Computed values

WMoSeS3 in P3m1, no. 156 was studied in r²SCAN+rVV10 and r²SCAN, where its largest shear thickness coupling k2 equals 0.0 %, its largest clamped film e31f equals 0.00 C/m² and its largest harvesting figure equals 0 GPa. VRhSn in F-43m, no. 216 was studied in r²SCAN, where its largest shear thickness coupling k2 equals 12.2 %, its largest clamped film e31f equals 2.17 C/m² and its largest harvesting figure equals 11.4 GPa. Tl2CdSnTe4 in I-42m was studied in r²SCAN+rVV10 and r²SCAN, where its largest shear thickness coupling k2 equals 0.9 %, its largest clamped film e31f equals 0.23 C/m² and its largest harvesting figure equals 0.18 GPa. Within r²SCAN+U and HSE06, LiNbO3-type FeScO3 in R3c, no. 161 is found to have a largest shear thickness coupling k2 of 1.4 %, a largest clamped film e31f of 0.24 C/m² and a largest harvesting figure of 0.3 GPa.